DFT results

We ran PBE0-D3(BJ)//ωB97X-D3(BJ) on the gas-phase dissociative electron attachment e⁻ + CH2I → CHI + H⁻ (remark: not checked against measurements; a ground state's spin is unsure) and found that its Eth (thermochemical, 0 K) is 3.97 eV. We ran B2GP-PLYP-D3(BJ)//ωB97X-D3(BJ) on the polar dissociation of an isolated GeH₃(SH) molecule to GeH₂(SH)⁺ and H⁻ by electron impact (remark: not checked against measurements) and found that its Eth (thermochemical, 0 K) is 10.16 eV. We ran CCSD(T)//ωB97X-D3(BJ) on the gas-phase dissociative ionization e⁻ + ZnCl(OMe) → Zn(OMe) + Cl⁺ + 2 e⁻ (remark: not checked against measurements) and found that its Eth (thermochemical, 0 K) is 17.44 eV. We ran ωB97M-V//ωB97X-D3(BJ) on the gas-phase reaction e + SiF₂I₂ → SiF₂I + I⁺ + 2e (remark: not checked against measurements) and found that its Eth (thermochemical, 0 K) is 13.48 eV. We ran B2GP-PLYP-D3(BJ)//ωB97X-D3(BJ) on the gas-phase dissociative ionization e⁻ + BMe(OMe)2 → B(OMe)2 + CH3⁺ + 2 e⁻ (remark: not checked against measurements) and found that its Eth (thermochemical, 0 K) is 14.18 eV. We ran ωB97M-V//ωB97X-D3(BJ) on the gas-phase dissociative ionization e⁻ + SiH2(NCO) → SiH2 + NCO⁺ + 2 e⁻ (remark: not checked against measurements) and found that its Eth (thermochemical, 0 K) is 15.54 eV. We ran PBE0-D3(BJ)//ωB97X-D3(BJ) on the gas-phase dissociative electron attachment e⁻ + AlMe2(NH2) → AlMe2 + NH2⁻ (remark: not checked against measurements) and found that its Eth (thermochemical, 0 K) is 3.94 eV. We ran ωB97M-V//ωB97X-D3(BJ) on the gas-phase ion-pair formation e⁻ + Hhfac → hfac⁺ (rearranged) + H⁻ + e⁻ (parent molecule: hexafluoroacetylacetone (enol), hfac: the neutral radical of the hexafluoroacetylacetonato ligand) (remark: not checked against measurements) and found that its Eth (thermochemical, 0 K) is 13.41 eV. We ran CCSD(T)//ωB97X-D3(BJ) on the gas-phase dissociative electron attachment e⁻ + MoCl(NMe2) → Mo(NMe2)⁻ + Cl (remark: not checked against measurements) and found that its Eth (thermochemical, 0 K) is 3.94 eV. When the gas-phase ion-pair formation e⁻ + IrMeF3 → IrMeF2⁺ + F⁻ + e⁻ is calculated with ωB97M-V//ωB97X-D3(BJ) (remark: not checked against measurements; a ground state's spin is unsure), the Eth (thermochemical, 0 K) is 9.24 eV. When the gas-phase EI fragmentation CF₂BrCF₂Br + e⁻ → [CF₂BrCFBr]⁺ + F + 2e⁻ (parent molecule: 1,2-dibromotetrafluoroethane) is calculated with r2SCAN-D4//ωB97X-D3(BJ), the Eth (thermochemical, 0 K) is 13.18 eV. We ran CCSD(T)//ωB97X-D3(BJ) on the gas-phase dissociative ionization e⁻ + ZnMe2(PH3) → ZnMe2 + PH3⁺ + 2 e⁻ (remark: not checked against measurements) and found that its Eth (thermochemical, 0 K) is 9.88 eV. We ran B2GP-PLYP-D3(BJ)//ωB97X-D3(BJ) on the gas-phase dissociative electron attachment e⁻ + SnMe3(Me-amd) → SnMe2(Me-amd)⁻ (rearranged) + CH3 (Me-amd: N,N'-dimethylacetamidinato) (remark: not checked against measurements) and found that its Eth (thermochemical, 0 K) is 0.96 eV. When the gas-phase dissociative ionization e⁻ + InH2(OH2) → InH(OH2) + H⁺ + 2 e⁻ is calculated with CCSD(T)//ωB97X-D3(BJ) (remark: not checked against measurements), the Eth (thermochemical, 0 K) is 15.06 eV. We ran CCSD(T)//ωB97X-D3(BJ) on the TiF⁻ + NH₃⁺ ion-pair channel of gas-phase TiF(NH₃) under electron impact (remark: not checked against measurements; a ground state's spin is unsure) and found that its Eth (thermochemical, 0 K) is 10.00 eV. We ran ωB97M-V//ωB97X-D3(BJ) on the gas-phase ion-pair formation e⁻ + SeBr → Se⁺ + Br⁻ + e⁻ (remark: not checked against measurements) and found that its Eth (thermochemical, 0 K) is 8.72 eV.